Calculated properties

CePd₂Al₂In₆ in C2/m | PET-OMat-S (machine-learned potential) | enthalpy of formation: -0.35 eV/atom